r²SCAN+rVV10 run on C10H30N4NiO6 in No. 2 finished: single-crystal elastic constant C45 = -0.4 GPa, single-crystal elastic constant C46 = -0.4 GPa, single-crystal elastic constant C56 = 1.9 GPa
r²SCAN+rVV10 run on C14H22O8P2S2 in P-1 finished: 2p-projected electron count per C site in the occupied bands = 3.0, band center ε_2p − E_VBM of occupied C states = -4.66 eV, 1s-projected electron count per H site in the occupied bands = 0.6, band center ε_1s − E_VBM of occupied H states = -5.69 eV, 3p-projected electron count per P site in the occupied bands = 1.3, band center ε_3p − E_VBM of occupied P states = -6.35 eV
r²SCAN+rVV10 run on K2NaPmBr6 in No. 14 finished: electron effective mass m* = 9.30 m_e
r²SCAN+rVV10 run on CsBiCuCl6 in C2 finished: E_above_hull = 62 meV/atom, cohesive energy = 3.03 eV per atom, calculated density = 3.46 g/cm^3, formation energy with SOC = -1.276 eV per atom
r²SCAN+rVV10 run on Ca2Sn2As3 in C2/m finished: unscreened Drude plasma energy = 2.80 eV, lowest principal unscreened plasma frequency = 1.59 eV, lowest-energy plasmon = 0.82 eV, interband absorption onset energy = 0.42 eV, above-plasmon transparency window width = 0.00 eV, solar absorptance αs (opaque) = 61 %
r²SCAN+U run on La2MnFeO6 in No. 2 finished: site-projected magnetic moment of Mn = 2.82 μ_B, site-projected magnetic moment of Fe = 3.31 μ_B
r²SCAN + SOC run on C13H13N5S in No. 2 finished: magnitude of the valence-band spin splitting = 0.00 meV, spin-splitting coefficient αVB = 0.00 eV Å, spin splitting ΔCB = 0.00 meV, conduction-band spin-splitting constant α = 0.00 eV Å
DFT (r2SCAN) run on Sc4GaSnC2 in No. 187 finished: Fermi-level DOS including spin-orbit effects = 0.16 per eV per atom
DFT (r2SCAN) run on Pr2Re3B6 in No. 15 finished: average QTAIM charge of Pr = 1.51 e, average QTAIM charge of Re = 0.17 e, average QTAIM charge of B = -0.59 e
r²SCAN+rVV10 run on USnSe3 in No. 11 finished: shortest Sn–Se bond length = 2.76 Å, shortest U–Se bond length = 2.87 Å
r²SCAN+rVV10 run on Ba8AuSb5 in No. 82 finished: compression modulus = 29 GPa
DFT (r2SCAN) run on VNi6Zn5 in Cmmm finished: interband ε2 at 3 eV = 12, interband ε2 at 5 eV = 8.1
r²SCAN+rVV10 run on La4RuSeS2 in No. 10 finished: average QTAIM charge of La = 1.54 e, average QTAIM charge of Ru = -1.83 e, average QTAIM charge of Se = -1.40 e, average QTAIM charge of S = -1.46 e
r²SCAN+U run on Cs2WOF5 in I4mm finished: mean Cs Bader volume = 35.9 Å³, mean W Bader volume = 9.7 Å³, mean O Bader volume = 18.3 Å³, mean F Bader volume = 16.6 Å³
DFT (r2SCAN) run on Y3Mg2Pd3 in No. 193 finished: average QTAIM charge of Y = 1.44 e, average QTAIM charge of Mg = 1.46 e, average QTAIM charge of Pd = -2.42 e
DFT (r2SCAN) run on Nb2GaC in No. 166 finished: spectral reflectance R(λ) at 450 nm = 51 %, spectral reflectance R(λ) at 550 nm = 50 %, spectral reflectance R(λ) at 633 nm = 50 %, spectral reflectance R(λ) at 650 nm = 50 %